hydroxylated α-cristobalite SiO2(101) (single silanols, 4.9 OH/nm²), band of the torsion of CH3 bonded to N (mixed with the skeletal bend at N bonded to two C and Si; one mode per cell) at the reacting site after the step Hf-O-H* + SiH(NMe2)3 → Hf-O-SiH(NMe2)2* + HNMe2 (earlier: HfCl4 binds at O-H and loses Cl as HCl, then H2O replaces the grafted group's Cl with OH, releasing HCl (three times)), computational cell 1.6 nm² in area
functional: GGA-PBEsol
remark: such values missed their lab check in r2SCAN+rVV10; the product may have lower forms
harmonic normal-mode frequency: 275 1/cm